{"formula": "an uncharged 180° domain wall in an NbOI2-type monolayer of NbOCl2", "case": "at +2% strain along the metal-oxygen chain axis with the other axis held, started between two pairs of chains, two walls per 2 cells", "xc": "LDA", "remark": "not checked against measurements; the wall may be at a saddle, and functionals differ widely", "domain-wall energy per unit length (negative when stripes are favoured) [meV/Å]": 0.49, "ratio of the peak polar displacement between domain walls to that of the monodomain layer": 0.99}
{"formula": "uncharged 180° domain wall in an NbOI2-type monolayer of NbOBr2", "case": "at +2% strain along the metal-oxygen chain axis with the other axis held, started within a pair of chains, two walls per 4 cells", "xc": "r2SCAN+rVV10", "remark": "not checked against measurements; the wall may be at a saddle, and functionals differ widely", "domain-wall energy per unit length (negative when stripes are favoured) [meV/Å]": 1.82, "wall width (from the steepest gradient between rows) [Å]": 3.0, "ratio of the peak polar displacement between domain walls to that of the monodomain layer": 1}
{"formula": "uncharged 180° domain wall in a CuInP2S6-type monolayer of CuInP2S6", "case": "at +2% biaxial strain, started between two rows of mobile ions, two walls per 2 cells", "xc": "GGA-PBEsol", "remark": "not checked against measurements; the wall may be at a saddle, and functionals differ widely", "domain-wall energy per unit length (negative when stripes are favoured) [meV/Å]": -8.65, "ratio of the peak polar displacement between domain walls to that of the monodomain layer": 1.03}
{"formula": "uncharged 180° domain wall in an NbOI2-type monolayer of NbOI2", "case": "started between two pairs of chains, two walls per 2 cells", "xc": "GGA-PBEsol", "remark": "not checked against measurements; the wall may be at a saddle, and functionals differ widely", "domain-wall energy per unit length (negative when stripes are favoured) [meV/Å]": -0.03, "ratio of the peak polar displacement between domain walls to that of the monodomain layer": 0.95}
{"formula": "uncharged 180° domain wall in an SnS-type monolayer of SnS", "case": "at +2% strain along the armchair axis with the other axis held, started between two rows, two walls per 10 cells", "xc": "r2SCAN+rVV10", "remark": "not checked against measurements; the wall may be at a saddle, and functionals differ widely", "domain-wall energy per unit length (negative when stripes are favoured) [meV/Å]": 69.13, "wall width (from the steepest gradient between rows) [Å]": 3.2, "ratio of the peak polar displacement between domain walls to that of the monodomain layer": 1.01}